First-principles data

Within DFT-LDA, Fe₅Co₂Rh in I4/mmm, tetragonal is found to have an electronic DOS in a window of about ±0.4 eV centered on the Fermi energy of 0.913 states/eV per atom, a spin polarisation of the electronic states near the Fermi level of -40.43 %, an arithmetic mean of the Voigt and Reuss shear moduli of 103.1 GPa, a polycrystalline Young's modulus (Hill) of 270.1 GPa, a Γ-point frequency of the computational cell's topmost phonon branch of 337.2 cm⁻¹ and a highest spin moment of any atom of 2.724 μB.
Mg substituting for Al (site 1 of 2) in D022 TaAl3 in I4/mmm (1 in 27) was studied in r2SCAN meta-GGA, where its electronic DOS in a window of about ±0.4 eV centered on the Fermi energy equals 0.189 states/eV per atom.
MoPt2-type WPt₂ was studied in WC, where its electronic DOS in a window of about ±0.4 eV centered on the Fermi energy equals 0.524 states/eV per atom.
Within DFT (PBEsol), a Nb-on-W substitution (Nb_{W}) in W₃Ru in Pm3̄n, cubic (1 of 24 replaced) is found to have an electronic DOS in a window of about ±0.4 eV centered on the Fermi energy of 0.938 states/eV per atom.
A neutral Ge vacancy (V_{Ge}) in SrPd₂GeP in I4mm, tetragonal (supercell size: 25 atoms) was studied in DFT (PBEsol), where its electronic DOS in a window of about ±0.4 eV centered on the Fermi energy equals 0.438 states/eV per atom.
Within r2SCAN meta-GGA, HfZrB₄ in P6/mmm, hexagonal is found to have an electronic DOS in a window of about ±0.4 eV centered on the Fermi energy of 0.089 states/eV per atom.
Cd substituting for Sn in Ti6PtSn2 in P-62m (1 in 6) was studied in DFT-LDA, where its electronic DOS in a window of about ±0.4 eV centered on the Fermi energy equals 1.165 states/eV per atom.
A Ru-on-Rh substitution (Ru_{Rh}) in RhAuSn₂ in P3̄m1, trigonal (1 of 9 replaced) was studied in r2SCAN meta-GGA, where its electronic DOS in a window of about ±0.4 eV centered on the Fermi energy equals 0.449 states/eV per atom.
Within HSE06 hybrid DFT, a neutral Al vacancy (V_{Al}) in Ta₂WAl in P4/mmm, tetragonal (supercell size: 32 atoms) is found to have an electronic DOS in a window of about ±0.4 eV centered on the Fermi energy of 0.473 states/eV per atom.
A P-on-Se substitution (P_{Se}) (site 3 of 4) in TiMo₃Se₈ in Pmm2, orthorhombic (1 of 16 replaced) was studied in HSE12, where its electronic DOS in a window of about ±0.4 eV centered on the Fermi energy equals 0.208 states/eV per atom.
Within sX-LDA, LaYZnAl in F4̄3m, cubic is found to have an electronic DOS in a window of about ±0.4 eV centered on the Fermi energy of 0.670 states/eV per atom.
A Cr-on-Ta substitution (Cr_{Ta}) (6-fold site) in TaN in P6̄2m, hexagonal (Cr doping level: 5.56%) was studied in DFT (PBEsol) (remark: doubtful: this method may have relaxed the cell to another structure than the given one), where its electronic DOS in a window of about ±0.4 eV centered on the Fermi energy equals 0.225 states/eV per atom, its spin polarisation of the electronic states near the Fermi level equals 47.55 %, its M_tot per cell equals 1.436 μB and its highest spin moment of any atom equals 1.454 μB.
A neutral Pt vacancy (V_{Pt}) (8-fold site) in SrPt₅ in P6/mmm, hexagonal (supercell size: 36 atoms) was studied in HSE06 hybrid DFT, where its electronic DOS in a window of about ±0.4 eV centered on the Fermi energy equals 0.526 states/eV per atom.
Hf₄NbN₅ in I4/m, tetragonal was studied in WC, where its electronic DOS in a window of about ±0.4 eV centered on the Fermi energy equals 0.268 states/eV per atom.
Within SCAN+rVV10, a Ga-on-Sn substitution (Ga_{Sn}) (site 2 of 3) in Mg₄Pd₂Sn₅ in P2/m, monoclinic (1 of 15 replaced) is found to have an electronic DOS in a window of about ±0.4 eV centered on the Fermi energy of 0.354 states/eV per atom.
An In-on-Y substitution (In_{Y}) in YSi₂ in P6/mmm, hexagonal (1 of 8 replaced) was studied in DFT (PBEsol), where its electronic DOS in a window of about ±0.4 eV centered on the Fermi energy equals 0.498 states/eV per atom.